Computed values

ordered Mg0.75Zn0.25Se0.25Te0.75 [Cm] was studied in HSEsol, where its calculated band gap equals 2.44 eV.